## ZrO2(-111) (monoclinic, clean surface), surface Zr atom (bonded to 6 O, and to Cl of the adsorbate; 1.3 Å below the adsorbate-free surface's top heavy atom) beside the adsorbed product of the step MoO2Cl2 → MoO2Cl* + Cl*, coverage 0.75 per nm²
HSE06 ΔSCF on r²SCAN+rVV10 geometries results
remark: its lab check passed, but had no case like this; its calibration, in a metal, may not carry over; the product may have lower forms; less sure for a transition metal in a compound
Zr 3d5/2 core-electron binding energy (CEBE) from the adsorbate-free substrate's vacuum level on a scale anchored to one measured line: 186.81 eV